DFT results

adsorbate-free buckled-dimer Si(100)-p(2×2) surface, one impact of a neutral 25 eV Ar atom, incident along the normal, on a line that passes 1.31 Å from Si 0.7 Å below the top and 0.90 Å from Si 1.4 Å below the top, slab at 0 K, depths below the host's highest atom, negative above it
functional: r2SCAN molecular dynamics
remark: one trajectory, not a mean
ΔE_pot at 37.3 fs: 9.36 eV
ΔE_pot at 63.4 fs: 12.55 eV
ΔE_pot at 135 fs: 18.04 eV
ΔE_pot at 219 fs: 13.92 eV
ΔE_pot at 303 fs: 11.46 eV
ΔE_pot at 351 fs: 12.38 eV